{"formula": "AlTaTi2C2", "sg": "P63/mmc", "case": "-3.6% biaxial strain in the (0001) plane, other dimensions held", "xc": "DFT (PBEsol)", "mean distance to the nearest neighbour [Å]": 2.186, "shortest distance from C to its first shell of neighbours [Å]": 2.037, "longest distance from C to its first shell of neighbours [Å]": 2.188}
{"formula": "MoSeTe", "sg": "P-6m2", "case": "+3.6% biaxial strain in the (0001) plane, other dimensions held", "xc": "rev-vdW-DF2", "mean distance to the nearest neighbour [Å]": 2.666, "shortest distance from Se to its first shell of neighbours [Å]": 2.599, "longest distance from Se to its first shell of neighbours [Å]": 2.599}
{"formula": "NiMgS2", "sg": "Fd-3m", "case": "on the lattice of MnNiS2", "xc": "DFT-LDA", "mean distance to the nearest neighbour [Å]": 2.315, "mean distance from the Mg site to its 6 nearest neighbours [Å]": 2.452}
{"formula": "Zn2PBr", "sg": "P3m1", "case": "on the lattice of Mn2PBr", "xc": "rev-vdW-DF2", "mean distance to the nearest neighbour [Å]": 2.326, "mean distance from the Zn site to its first shell of neighbours [Å]": 2.239}
{"formula": "Nb3Ta2N5", "sg": "P-6m2", "case": "-2.25% biaxial strain in the (0001) plane, other dimensions held", "xc": "DFT (PBE)", "mean distance to the nearest neighbour [Å]": 2.204, "shortest distance from Nb to its first shell of neighbours [Å]": 2.206, "longest distance from Nb to its first shell of neighbours [Å]": 2.213}
{"formula": "SiSeH2", "sg": "P4/mmm", "case": "on the lattice of SiTeH2", "xc": "DFT (PBE)", "mean distance to the nearest neighbour [Å]": 1.966, "mean distance from the Se site to its 2 nearest neighbours [Å]": 2.735}
{"formula": "PbAg2Ba", "sg": "R-3m", "case": "-3% uniaxial strain along [0001], other dimensions held", "xc": "DFT (PBEsol)", "mean distance to the nearest neighbour [Å]": 2.998, "shortest distance from Ba to its first shell of neighbours [Å]": 3.281, "longest distance from Ba to its first shell of neighbours [Å]": 3.895}
{"formula": "Sn3Si7", "sg": "R3m", "case": "-3% biaxial strain in the (0001) plane, other dimensions held", "xc": "DFT (PBEsol)", "mean distance to the nearest neighbour [Å]": 2.378, "shortest distance from Si to its first shell of neighbours [Å]": 2.298, "longest distance from Si to its first shell of neighbours [Å]": 2.563}
{"formula": "LiNaBr2", "sg": "P4/mmm", "case": "on the lattice of NaLiCl2", "xc": "DFT (PBEsol)", "mean distance to the nearest neighbour [Å]": 2.688, "mean distance from the Br site to its 6 nearest neighbours [Å]": 2.689}
{"formula": "Nb2O3Se", "sg": "P3m1", "case": "+3% biaxial strain in the (0001) plane, other dimensions held", "xc": "PBE+D3(BJ)", "mean distance to the nearest neighbour [Å]": 2.201, "shortest distance from O to its first shell of neighbours [Å]": 2.072, "longest distance from O to its first shell of neighbours [Å]": 2.308}
{"formula": "InAlPSb", "sg": "P3m1", "case": "-3% biaxial strain in the (11-20) plane, other dimensions held", "xc": "DFT (PBE)", "mean distance to the nearest neighbour [Å]": 2.520, "shortest distance from Al to its first shell of neighbours [Å]": 2.462, "longest distance from Al to its first shell of neighbours [Å]": 2.627}
{"formula": "NiCoMn2", "sg": "Pmmm", "case": "-1.5% biaxial strain in the (001) plane, other dimensions held", "xc": "DFT (PBEsol)", "mean distance to the nearest neighbour [Å]": 2.415, "shortest distance from Ni to its first shell of neighbours [Å]": 2.416, "longest distance from Ni to its first shell of neighbours [Å]": 2.454}